DFT results

Task: estimate the DFT-r2SCAN result for the Os3Ta/a-Al2O3 interface (remark: a learned potential made the glass; this method failed a lab check: effective work function on HfO₂).
Answer: effective work function (EWF) 4.48 eV

Task: estimate the DFT-r2SCAN result for the Ru3Lu/a-HfSiO4 interface (remark: a learned potential made the glass; this method failed a lab check: effective work function on HfO₂).
Answer: effective work function (EWF) 3.85 eV